Computed values

compound & system & functional & remark & result \\
\hline
one substitutional Ni at a first-layer Si site on Si/Ti-terminated TiSi$_2$(131) (C54 structure) & indexed with a < b < c, Ni off-site after relaxation & RPBE on rescaled rev-vdW-DF2 geometries & the same calculation in rev-vdW-DF2 missed its lab check on pure metals & substitution energy (Ni taken from ferromagnetic solid Ni, Si returned to solid Si) 0.70 eV; segregation energy (from the like site 4.6 Å deep, negative if this site is favored) -0.36 eV \\
Sc in place of one Cu atom 4.1 Å below the Cu(111) surface & - & rev-vdW-DF2 & this method missed its lab check on pure metals & substitution energy (Sc taken from solid Sc, Cu returned to solid Cu) -0.22 eV \\
one Ti-for-Al substitution 5.7 Å deep in NiAl(100) with Al termination & - & BEEF-vdW on rescaled rev-vdW-DF2 geometries & the same calculation in rev-vdW-DF2 missed its lab check on pure metals; the clean slab may be magnetic & substitution energy (Ti taken from solid Ti, Al returned to solid Al) 0.56 eV \\
Ir in place of one Si atom in the top plane of the Si-terminated tetragonal MoSi2(112) surface & Ir relaxes off the site & r²SCAN+rVV10 on rescaled rev-vdW-DF2 geometries & the same calculation in rev-vdW-DF2 missed its lab check on pure metals; a whole plane shifted sideways, so it may depend on the slab's size & substitution energy (Ir taken from solid Ir, Si returned to solid Si) 1.24 eV; segregation energy (from the like site 4.4 Å deep, negative if this site is favored) -1.66 eV \\